DFT results

Task: estimate the PBEsol+D3(BJ) result for Be₃SO₂ (Cmc2₁) (remark: doubtful: it includes the strain energy of another functional's geometry).
Answer: ΔH_mix relative to BeO (P63mc) and BeS (P63mc) 156.6 meV atom⁻¹